First-principles data

Calculations on a carbon substitutional on zirconium in zircon-type ZrSiO4 with HSE06 yield a nearest-neighbor C-O distance (charge state -3) of 1.26 Å and a displacement of C from the lattice site in charge state -3 of 1.40 Å.
Calculations on an O atom (bonded to 1 Ga and 3 Zn; 3.17 Å from the defect) at an O vacancy (charge +2; the missing O was bonded to 2 Ga and 1 Zn; nearest metals Ga at 2.0 Å, Ga at 2.1 Å, Zn at 2.5 Å, Ga at 3.3 Å and Ga at 3.4 Å) in Ga-Zn-O in the amorphous phase (Ga:Zn at. ratio 1:1) with HSE06 on r2SCAN geometries (remark: such values missed their lab check; a learned potential made the glass) yield a C_Q(¹⁷O) of -3.80 MHz.
With rev-vdW-DF2, we obtain for the reaction Co(tmeda)* → Co* + tmeda* on Co/Si-terminated CoSi2(110) (tmeda: tetramethylethylenediamine) (remark: this method missed its lab check; the saddle is mainly another motion than the bond's breaking) a transition-state energy relative to the adsorbed reactant of 0.48 eV.
With HSE06, we obtain for a pair made of a carbon self-interstitial and a silicon-on-carbon antisite in 4H-silicon carbide (4H polytype, charge +1, spin 1/2, on the quasi-cubic site of C, about Cs symmetry, nucleus: C with 1 C at 1.43 Å and 3 Si at 1.81 to 1.85 Å, 1.43 Å from the atom with the most spin) (remark: this charge is never the stable one) an isotropic HFCC for ¹³C of -14.3 MHz, an axial component b of the carbon-13 hyperfine tensor (A∥ = a + 2b) of 7.08 MHz, a Voronoi spin population of the atom of 0.061 electrons, an atomic s spin population ρ_s (PAW sphere) of -0.001 electrons and an integrated p spin density inside the atomic PAW sphere of 0.025 electrons.
With HSE06, we obtain for a pair made of an yttrium substitutional on hafnium and a magnesium substitutional on hafnium in m-hafnium oxide (charge 0, spin 1/2, about C1 symmetry, nucleus: Mg with 6 O at 1.98 to 2.30 Å, part of the defect, 2.3 Å from the atom with the most spin) (remark: the sign means little, as η is near 1) a ²⁵Mg nuclear quadrupole coupling constant of -4.94 MHz and an electric field gradient asymmetry parameter of 0.97.
With DD-PBE0 on HSE06 geometries, we obtain for a pair made of a lithium substitutional on gallium and a fluorine substitutional on oxygen in monoclinic gallium oxide (charge +2, spin 3/2, on the Ga site with 4 O at a mean 1.84 Å and the O site with 4 Ga at a mean 2.01 Å, about Cs symmetry, nucleus: Li with 1 F at 1.79 Å and 3 O at 1.88 to 1.89 Å, part of the defect, 1.88 Å from the atom with the most spin) (remark: the ground state is unsure) a ⁷Li isotropic hyperfine coupling constant of -3.92 MHz, an anisotropic ⁷Li hyperfine constant b (A∥ = a + 2b) of -0.82 MHz, a ⁷Li quadrupole coupling constant (QCC) of -0.06 MHz and a Voronoi spin population of the atom of -0.005 electrons.
With LAK on r2SCAN geometries, we obtain for an In atom (bonded to 6 O; 3.79 Å from the defect) at interstitial H (charge +1; as a hydroxyl; nearest metals Zn at 2.4 Å, Zn at 2.5 Å, Zn at 2.5 Å, In at 2.6 Å and Zn at 2.6 Å) in In-Zn-O in the amorphous phase (In:Zn at. ratio 1:2) (remark: such values missed their lab check, which had only other elements; a learned potential made the glass; the sign means little, as η is near 1) a ¹¹⁵In nuclear quadrupole coupling constant (C_Q) of 99 MHz.
Calculations on an O atom (bonded to 2 Ga and 2 Zn; 2.80 Å from the defect) at interstitial H (charge -1; as H on metal; nearest metals Ga at 1.6 Å, Ga at 2.7 Å, Ga at 2.9 Å, Zn at 3.2 Å and Zn at 3.4 Å) in amorphous In-Ga-Zn-O (In:Ga:Zn = 1:2:1) with r²SCAN (remark: not checked against measurements; a learned potential made the glass; usually not the lowest form at this charge; without the cell's charged background, about 0.2 eV higher per unit of positive charge; with the core hole its sign may differ) yield an initial-state oxygen 1s core-electron binding energy minus its mean value in the film without defects of 0.14 eV and an initial-state O 1s core-level binding energy shift relative to the same atom in the defect-free structure of -0.42 eV.